Simulation summary

crystal  case  theory  remark  result
Si(OH)₃-NH₂ + H₂SO₄ reaction in water (Si–N bond breaking, silicon nitride cluster model)  3 additional explicit water molecules, 1 M preassociated etchant, associative pathway  LC-ωPBE-D3(BJ)/SMD//B3LYP-D4  this method missed its lab check  relative Gibbs energy of the pre-reactive complex (25 °C, separated reactants as zero) -22.9 kJ/mol
acidic Zr–O hydrolysis (cluster: ZrF₃-OZr(OH)₃, model for: ZrO₂, etchant: aq. H₃O⁺)  reactants plus 3 explicit H2O, etchant conc. 1 M, hydrolysis route  r2SCAN-D4/SMD//B3LYP-D4  this method missed its lab check; includes the metal's uptake of water; the metal may hold too few waters; forms with a further bridge, which can be much lower, were left out  relative Gibbs energy of the pre-reactive complex (25 °C, separated reactants as zero) -115.0 kJ/mol
reaction of H₂F₃⁻ with Si(OH)₂-O in the Si(OH)₂O(SiH₂O)₃ ring (cluster model of SiO₂) in aqueous solution, breaking the Si-O bond  extra explicit waters: 3, etchant: 1 M, mechanism: associative  PBE0-D3(BJ)/SMD//B3LYP-D4  this method missed its lab check  relative Gibbs energy of the pre-reactive complex (25 °C, separated reactants as zero) 12.5 kJ/mol; relative Gibbs energy of TS1 (Si-F bond forming and H transfer, 25 °C, separated reactants taken as zero) 47.2 kJ/mol; free energy ΔG of the reaction intermediate referenced to infinitely separated reactants (adduct, 25 °C) 38.5 kJ/mol; free-energy change from the separated reactants to the second transition state (Si–O bond scission accompanied by hydrogen transfer) at 25 °C 43.4 kJ/mol; ΔG(separated reactants → product complex) at 25 °C 2.9 kJ/mol
silicon nitride Si-N scission by HF₂⁻ with NH₄⁺ (aqueous, cluster model Si(NHSiH₃)(OH)₂-NHSiH₃)  3 additional explicit water molecules, 1 M preassociated etchant, associative pathway  PBE0-D3(BJ)/SMD//B3LYP-D4  this method missed its lab check  relative Gibbs energy of the pre-reactive complex (25 °C, separated reactants as zero) 12.1 kJ/mol; first transition-state free energy referenced to the reactants at infinite separation (silicon–fluorine bond formation, 25 °C) 50.9 kJ/mol; ΔG of the first intermediate (adduct) vs. separated reactants at 25 °C 34.2 kJ/mol; Gibbs free energy of the second transition state (H transfer) relative to the separated reactants at 25 °C 43.0 kJ/mol; relative free energy at 25 °C of the adduct formed as the second intermediate, with the sum of the isolated reactants set to zero 2.7 kJ/mol; Gibbs free energy of TS3 (Si-N bond cleavage) relative to the separated reactants at 25 °C 12.2 kJ/mol
oxidation of the Si–Ge bond in SiGe (modeled by the cluster Si(OH)₃-GeH₃) by H₂O₂ combined with HCl in aqueous solution  1 mol dm⁻³ preassociated etchant, 3 further water molecules treated explicitly, oxidation in more than one elementary step  PBE0-D3(BJ)/SMD//B3LYP-D4  this method missed its lab check  relative Gibbs energy of the pre-reactive complex (25 °C, separated reactants as zero) 8.9 kJ/mol; free energy of TS1 with respect to the isolated reactants at 25 °C (Si–O formation with 2 H transfers) 58.7 kJ/mol; free energy ΔG of the reaction intermediate referenced to infinitely separated reactants (adduct, 25 °C) 53.6 kJ/mol; ΔG‡ of TS2 measured from the separated reactants at 25 °C (Ge–O formation with Si–Ge and O–O scission and H transfer) 75.3 kJ/mol; ΔG(separated reactants → product complex) at 25 °C -457.4 kJ/mol
reaction SiH(SiH₃)₂-SiH₃ + HF₂⁻ (Si-Si cleavage, aqueous, Si cluster model)  extra explicit waters: 4, etchant: 1 M, mechanism: associative  ωB97M-V/C-PCM//B3LYP-D4  this method missed its lab check  relative Gibbs energy of the pre-reactive complex (25 °C, separated reactants as zero) 32.3 kJ/mol; free energy of TS1 with respect to the isolated reactants at 25 °C (Si–F formation with 2 H transfers) 74.1 kJ/mol; free energy ΔG of the reaction intermediate referenced to infinitely separated reactants (adduct, 25 °C) 64.0 kJ/mol; G_rel of TS2 (Si–Si scission + 2 H transfers, 25 °C, zero at isolated reactants) 122.8 kJ/mol; ΔG(separated reactants → product complex) at 25 °C -46.1 kJ/mol
H₃PO₄-mediated Ge–Si bond hydrolysis in GeH(OH)₂–SiH₃ (SiGe cluster model) in water  1 M etchant, +3 explicit H2O, direct reaction, no adduct formed  r2SCAN-D4/SMD//B3LYP-D4  this method missed its lab check  relative Gibbs energy of the pre-reactive complex (25 °C, separated reactants as zero) 2.7 kJ/mol; ΔG_TS1 vs. isolated reactants (Ge-O forms, Ge-Si breaks, H transfer, 25 °C) 151.4 kJ/mol; Gibbs free energy change from the separated reactants to the bond-cleaved intermediate bearing a new group on the central atom at 25 °C 134.2 kJ/mol; free energy of the second transition state (2 hydrogen transfers) with respect to the isolated reactants at 25 °C 143.5 kJ/mol; ΔG(separated reactants → product complex) at 25 °C -17.1 kJ/mol
Zr–O bond cleavage in Zr(OH)₃-OZr(OH)₃ (a cluster model of ZrO₂) by HF₂⁻ in aqueous solution  2 added explicit waters, c(etchant) = 1 mol/L, via initial addition of the new group to the metal  PBE0-D3(BJ)/SMD//B3LYP-D4  this method missed its lab check; includes the metal's uptake of water; the metal may hold too few waters; forms with a further bridge, which can be much lower, were left out  relative Gibbs energy of the pre-reactive complex (25 °C, separated reactants as zero) -18.6 kJ/mol; first transition-state free energy referenced to the reactants at infinite separation (zirconium–fluorine bond formation, 25 °C) -7.1 kJ/mol; free energy of intermediate 1 (bond not yet cleaved, new ligand other than water bound to the metal) at 25 °C with respect to the separated reactants -61.8 kJ/mol; Gibbs energy of the Zr–F bond-forming transition state (TS2) at 25 °C measured from the reactants at infinite separation -48.8 kJ/mol; free energy of intermediate 2, with the bond unbroken and a new non-aqua ligand on the metal centre, relative to the isolated reactants at 25 °C -106.6 kJ/mol; ΔG(separated reactants → H-transfer TS3) at 25 °C -54.4 kJ/mol
aqueous Ga-N scission with the HF/H₃O⁺ pair as the etchant (Ga(OH)₂(H₂O)-NHGa(OH)₂(H₂O) cluster for GaN)  extra explicit H2O: 3, etchant: 1 mol/L, preassociated, pathway: metal binds incoming ligand first  r2SCAN-D4/SMD//B3LYP-D4  this method missed its lab check; includes the metal's uptake of water; the metal may hold too few waters; forms with a further bridge, which can be much lower, were left out  relative Gibbs energy of the pre-reactive complex (25 °C, separated reactants as zero) -57.9 kJ/mol; first transition-state free energy referenced to the reactants at infinite separation (gallium–fluorine bond formation, 25 °C) -25.1 kJ/mol; Gibbs energy with respect to the infinitely separated reactants of the intermediate with the bond intact and a new group other than water coordinated to the metal at 25 °C -71.0 kJ/mol; ΔG(separated reactants → product complex) at 25 °C -88.7 kJ/mol
Si-Si bond rupture of Si(OH)₂-Si under attack by water (with help from H₃PO₄) in aqueous solution, on an edge of a ten-atom cage of silicon with H caps, as on a (100) face (cluster model)  extra explicit waters: 3, etchant: 1 M, mechanism: associative  r2SCAN-D4/SMD//B3LYP-D4  this method missed its lab check  relative Gibbs energy of the pre-reactive complex (25 °C, separated reactants as zero) 10.3 kJ/mol; first transition-state free energy referenced to the reactants at infinite separation (silicon–oxygen bond formation, 25 °C) 66.9 kJ/mol; ΔG of the first intermediate (adduct) vs. separated reactants at 25 °C 61.5 kJ/mol; G_TS2 − ΣG(isolated reactants) at 25 °C (cleavage of the Si–Si bond and transfer of H) 76.3 kJ/mol; G_rel of intermediate 2 after bond scission and attachment of a new group to the center (25 °C, reference: separated reactants) 63.6 kJ/mol; ΔG(separated reactants → H-transfer TS3) at 25 °C 53.7 kJ/mol
the aqueous cleavage of the In-O bond of InCl2(H2O)-OIn(OH)2(H2O) (a cluster model of In2O3) by H3PO4  3 further explicit waters, etchant at 1 mol/L, a path on which the metal first binds the new group  ωB97M-V/C-PCM//B3LYP-D4  this method missed its lab check; includes the metal's uptake of water; the metal may hold too few waters; forms with a further bridge, which can be much lower, were left out  relative Gibbs energy of the pre-reactive complex (25 °C, separated reactants as zero) -43.2 kJ/mol; Gibbs energy with respect to the infinitely separated reactants of the intermediate with the bond intact and a new group other than water coordinated to the metal at 25 °C -114.0 kJ/mol; free-energy change from the separated reactants to the second transition state (In–O bond scission accompanied by hydrogen transfer) at 25 °C -71.8 kJ/mol; ΔG(separated reactants → product complex) at 25 °C -91.2 kJ/mol
Si-O bond of Si(OH)₃-OC₂H₅ (model cluster of deposited SiO₂) cleaved in water by H₃PO₄  extra explicit waters: 3, etchant: 1 M, mechanism: associative  r2SCAN-D4/SMD//B3LYP-D4  this method missed its lab check  relative Gibbs energy of the pre-reactive complex (25 °C, separated reactants as zero) 0.2 kJ/mol; relative Gibbs energy of TS1 (Si-O bond forming and H transfer, 25 °C, separated reactants taken as zero) 50.9 kJ/mol; free energy ΔG of the reaction intermediate referenced to infinitely separated reactants (adduct, 25 °C) 45.0 kJ/mol; ΔG of TS2 vs. separated reactants (Si–O cleavage, 25 °C) 50.4 kJ/mol; ΔG(separated reactants → product complex) at 25 °C 1.2 kJ/mol